Relaxed structures from a DFT study of the aqueous cleavage of the Si-Si bond of SiH2(OH)-SiH3 (a cluster model of silicon) by OH⁻ with N(CH3)4⁺; 3 further explicit waters, its parts already together

They can include metastable forms and fragments. Learned potentials proposed many of the starting structures.

The reactants' complex (4 C, 25 H, 1 N, 5 O and 2 Si atoms, singlet), relaxed in B3LYP-D4 in a continuum of water:
37
pbc="F F F"
O -1.604 1.476 -0.663
Si -2.607 0.221 -0.498
Si -2.959 -0.334 1.771
O -2.477 3.844 -1.497
C 2.828 -2.304 0.788
N 1.53 -1.817 0.219
C 1.286 -0.407 0.665
C 0.414 -2.698 0.697
C 1.59 -1.862 -1.278
O 0.416 1.634 -2.339
O 1.752 3.14 -0.37
O -0.357 2.529 1.398
H -0.875 2.124 0.635
H -2.102 -1.014 -1.182
H -3.958 0.475 -1.097
H -3.853 -1.52 1.915
H -1.687 -0.654 2.476
H -3.598 0.79 2.514
H -2.16 2.943 -1.198
H 2.765 -2.261 1.882
H 2.991 -3.335 0.454
H 3.633 -1.653 0.426
H 2.119 0.216 0.318
H 0.348 -0.055 0.226
H 1.225 -0.392 1.759
H 0.373 -2.644 1.791
H -0.524 -2.338 0.261
H 0.618 -3.724 0.37
H 1.777 -2.896 -1.59
H 2.404 -1.208 -1.613
H 0.63 -1.511 -1.674
H 0.823 0.759 -2.412
H -0.371 1.507 -1.723
H 1.076 3.008 0.332
H 1.381 2.632 -1.126
H -0.872 3.304 1.667
H -1.975 4.023 -2.306

The products' complex (4 C, 25 H, 1 N, 5 O and 2 Si atoms, singlet), relaxed in B3LYP-D4 in a continuum of water:
37
pbc="F F F"
O -1.815 0.625 2.745
Si -0.635 1.563 3.278
Si -0.229 0.822 -4.317
O 0.477 2.006 2.116
C 1.622 -1.75 1.014
N 1.178 -1.189 -0.303
C 1.46 -2.179 -1.392
C -0.293 -0.906 -0.252
C 1.925 0.082 -0.579
O -2.882 1.217 0.445
O -1.664 -1.988 2.974
O -0.725 2.717 -0.273
H 0.003 1.814 -3.238
H -1.178 2.828 3.873
H 0.212 0.906 4.318
H 1.037 0.104 -4.604
H -1.26 -0.15 -3.876
H -0.694 1.521 -5.541
H 0.108 2.295 1.246
H 2.698 -1.955 0.961
H 1.064 -2.675 1.203
H 1.41 -1.011 1.795
H 0.911 -3.103 -1.175
H 2.539 -2.372 -1.417
H 1.127 -1.753 -2.345
H -0.484 -0.203 0.564
H -0.821 -1.85 -0.071
H -0.6 -0.474 -1.21
H 1.588 0.483 -1.541
H 1.71 0.791 0.227
H 2.997 -0.147 -0.615
H -3.683 1.734 0.613
H -2.511 0.985 1.363
H -1.049 -2.286 2.289
H -1.696 -0.985 2.872
H -0.298 2.293 -1.033
H -1.551 2.19 -0.114

An intermediate (4 C, 25 H, 1 N, 5 O and 2 Si atoms, singlet), relaxed in B3LYP-D4 in a continuum of water:
37
pbc="F F F"
O -0.556 0.612 2.837
Si -0.6 1.996 1.575
Si -2.878 1.593 1.083
O -0.929 2.499 -2.272
C 1.434 -2.418 -2.51
N 1.054 -1.37 -1.508
C -0.432 -1.176 -1.525
C 1.486 -1.806 -0.139
C 1.731 -0.078 -1.855
O -0.46 3.268 0.26
O -1.5 -1.812 2.098
O 1.905 -0.323 3.396
H -1.041 0.821 3.649
H -0.288 2.992 2.648
H 0.453 1.233 0.855
H -3.018 0.629 -0.051
H -3.605 2.825 0.649
H -3.669 1.013 2.21
H -0.759 2.769 -1.327
H 1.112 -2.082 -3.503
H 2.523 -2.545 -2.485
H 0.932 -3.355 -2.242
H -0.692 -0.41 -0.786
H -0.73 -0.853 -2.529
H -0.911 -2.129 -1.27
H 0.981 -2.749 0.1
H 1.204 -1.028 0.578
H 2.574 -1.945 -0.146
H 1.404 0.228 -2.856
H 1.442 0.675 -1.113
H 2.815 -0.238 -1.838
H -0.986 4.063 0.433
H -1.164 1.562 -2.219
H -1.218 -1.943 1.181
H -1.142 -0.917 2.346
H 1.003 0.052 3.198
H 2.525 0.349 3.078

An intermediate (4 C, 25 H, 1 N, 5 O and 2 Si atoms, singlet), relaxed in B3LYP-D4 in a continuum of water:
37
pbc="F F F"
O 2.561 0.515 1.044
Si 2.806 1.407 -0.315
Si -0.723 3.708 -0.653
O 1.508 1.455 -1.328
C -0.542 -1.331 0.437
N -1.679 -0.514 0.972
C -2.56 -1.376 1.824
C -2.474 0.04 -0.171
C -1.136 0.615 1.797
O 1.718 -2.861 -1.641
O 0.703 -0.641 -2.859
O 2.765 -2.144 0.765
H 2.621 -0.476 0.957
H 3.915 0.821 -1.104
H 3.121 2.776 0.153
H -2.201 3.51 -0.976
H -0.6 5.136 -1.179
H -0.899 4.064 0.821
H 0.773 2.155 -1.131
H 0.03 -1.729 1.283
H -0.953 -2.148 -0.166
H 0.09 -0.683 -0.177
H -1.962 -1.771 2.654
H -2.946 -2.196 1.207
H -3.385 -0.763 2.205
H -1.814 0.668 -0.781
H -3.298 0.638 0.235
H -2.862 -0.797 -0.763
H -1.979 1.198 2.185
H -0.548 0.194 2.62
H -0.504 1.241 1.156
H 0.968 -3.463 -1.519
H 1.338 -2.067 -2.099
H 1.071 -0.499 -3.744
H 0.991 0.145 -2.33
H 2.388 -2.418 -0.112
H 3.697 -2.41 0.734
